Computed values

Task: estimate the PBEsol result for AlNi₂Ti (P6₃/mmc).
Answer: formation energy -0.57 eV/atom

Task: estimate the LDA result for ordered In₀.₅Al₁.₅PBi (Cmm2) (remark: doubtful: it includes the strain energy of another functional's geometry).
Answer: formation energy -0.12 eV/atom

Task: estimate the SCAN result for AlHgRbF₆ (P312) (remark: doubtful: it includes the strain energy of another functional's geometry).
Answer: formation energy -2.93 eV/atom

Task: estimate the PBEsol result for ordered TaW₀.₅Mo₀.₅C₂ (Amm2).
Answer: formation energy -0.24 eV/atom

Q: What does HSE06 give for SnCuSc (P6₃mc)?
A: The formation energy is -0.63 eV/atom.

Q: What does r²SCAN give for AlAg₂Pd₂ (I4/mmm)?
A: The formation energy is -0.50 eV/atom.

Q: What does PBEsol give for TaVCo6 (Cmmm)?
A: The formation energy is -0.15 eV/atom.

Task: estimate the PET-MAD-S 1.6 (machine-learned potential) result for PbMgF₆ (Fm-3m).
Answer: formation energy -2.76 eV/atom

Q: What does MS1 give for Ba3In2O6 (I4/mmm)?
A: The formation energy is -2.28 eV/atom.

Q: What does PET-MAD-S 1.6 (machine-learned potential) give for ThCdAg₂Te₄ (P2/m)?
A: The formation energy is -0.61 eV/atom.

Task: estimate the r2SCAN+D3(BJ)+SOC result for KMgAuSe2 (P2/c).
Answer: formation energy -1.07 eV/atom

Task: estimate the rev-vdW-DF2 result for Pd₂La₂GeAs (P-6m2).
Answer: formation energy -1.07 eV/atom